| Compound | Case | Theory | Remark | Segregation energy from a substitutional site in bulk CuAl2 (negative if bound) (most stable site) [eV] |
|---|---|---|---|---|
| P substituting for Cu at the Σ5 (310)[001] symmetric tilt grain boundary in θ-CuAl2 | areal solute density 1/0.91 nm⁻² | DFT (PBEsol) | not checked against measurements; the solute relaxes over 1 Å off that site | -0.33 |